When Ga<sub>3</sub>PAs<sub>2</sub> [#36] is calculated with DFT (LDA), the theoretical band gap is 0.69 eV.
We ran DFT-PBEsol on Mg<sub>6</sub>AlSn [#38] and found that its volume is 21.6 Å³ per atom.